{"compound": "orthorhombic Zr3CTe", "space_group": "Cmcm", "method": "DFT-PBEsol", "volume [Å³ per atom]": 18.3}
{"compound": "monoclinic thallium strontium hafnium sulfide (Tl2SrHfS4)", "space_group": "C2/c", "method": "r²SCAN+rVV10", "volume [Å³ per atom]": 25.6}
{"compound": "triclinic As8O11", "space_group": "P1", "method": "DFT (r2SCAN)", "volume [Å³ per atom]": 17.4}
{"compound": "tetragonal lutetium iridium carbide (LuIrC)", "space_group": "P4/mmm", "method": "r²SCAN+rVV10", "volume [Å³ per atom]": 15.4}